[rev-vdW-DF2//r2SCAN+rVV10] Ge(100) 2×1 with both atoms of every dimer bearing one Br, etch step (*Ge)2(*GeBr)GeBr + Cl(g) → (*Ge)2GeBrCl + *GeBr• (Cl• breaking the Ge-Ge dimer bond), 1.28 nm² cell (remark: not checked against measurements; without the halogen atom's spin-orbit coupling): pre-reaction adsorption energy, negative for a bound state = -0.61 eV, reaction energy referenced to the separated reactants = -1.38 eV, reaction energy from the separated reactants to the product, at the best site found = -1.50 eV
[rev-vdW-DF2//r2SCAN+rVV10] amorphous SiO2 with 4.1 F per nm², ligand transfer F* + AlCl2(CH3) → Cl* + AlFCl(CH3), which hands Cl to a top Si atom (originally bonded to 3 O and 1 F), 1.45 nm² cell (remark: not checked against measurements; one patch of a glass that a learned potential made; the surface is metastable, as it has a lower form): pre-reaction adsorption energy, negative for a bound state = -0.69 eV, energy change of reaction, separated reactants to products after desorption = 0.26 eV, energy of the adsorbed product state with respect to the separated reactants = -0.52 eV, desorption energy of the product molecule = 0.79 eV
[RPBE//r2SCAN+rVV10] Si0.5Ge0.5(100)-(2×1) slab with every dimer atom bonded to a single Cl, etch step Cl(g) → Cl (on its neighbour Si), with none of the surface's bonds parted (the first reaction of Cl• near the Ge-Si back bond of (*Si)2(*SiCl)GeCl), near the site: one Si atom starts bonded to Si at 2.35, Ge at 2.38, Ge at 2.40, Ge at 2.40 Å, 1.22 nm² cell (remark: not checked against measurements; one random arrangement of the alloy; without the halogen atom's spin-orbit coupling): pre-reaction adsorption energy, negative for a bound state = -0.15 eV
[r2SCAN+rVV10] clean InP(111)A-(2×2) surface, reaction PH2C(CH3)3(g) → PHC(CH3)3* + H* (dissociative adsorption; PHC(CH3)3 goes to the In atom and H to the P atom) at two bonded surface atoms (bare In and bare P), 1.80 nm² cell (remark: not checked against measurements): adsorption energy prior to reaction, negative for binding = -0.84 eV, energy of reaction, from isolated reactants to product = -0.71 eV
[RPBE//r2SCAN+rVV10] clean GaN(10-10), strained by −1.5% in its plane, reaction NH3(g) → NH2* + H* (dissociative adsorption; NH2 goes to the Ga atom and H to the N atom) at two bonded surface atoms (bare Ga and bare N), 1.28 nm² cell (remark: not checked against measurements): adsorption energy prior to reaction, negative for binding = -1.08 eV, reaction energy at the most stable site found, from separated reactants to product = -1.54 eV
[rev-vdW-DF2//r2SCAN+rVV10] H-covered Si(100)-(2×1) at 1 ML (one H per dimer atom), reaction Si-H* + Cu(hfac)2 → Si-Cu(hfac)* + Hhfac (ligand exchange on a hydrogen-ended surface), 1.18 nm² cell (remark: not checked against measurements): adsorption energy prior to reaction, negative for binding = -0.74 eV, energy change on going from the separated reactants to the separated products = 0.21 eV, reaction energy for the lowest-energy site found, between separated reactants and separated products = 0.02 eV, pre-desorption reaction energy, from separated reactants to adsorbed products = -0.40 eV, desorption energy E_des (gaseous product) = 0.61 eV
[r2SCAN+rVV10] bare m-ZrO2(-111) surface, ligand transfer O* + SiF4 → O-SiF3* + F*, which hands F to a top Zr atom (originally bonded to 6 O), 1.33 nm² cell (remark: not checked against measurements): pre-reaction adsorption energy, negative for a bound state = -2.00 eV, reaction energy referenced to the separated reactants = -2.12 eV
[HSE06-D3(BJ)//r2SCAN+rVV10] 3C-SiC(001) 2×1 covered by H, reaction CH4(g) + H* → CH3* + H2(g) (exchange with a surface group; the two bonds swap partners) at a surface Si atom, 1.52 nm² cell (remark: not checked against measurements): adsorption energy prior to reaction, negative for binding = -0.14 eV, energy change on going from the separated reactants to the separated products = 0.31 eV, pre-desorption reaction energy, from separated reactants to adsorbed products = 0.26 eV, desorption energy E_des (gaseous product) = 0.05 eV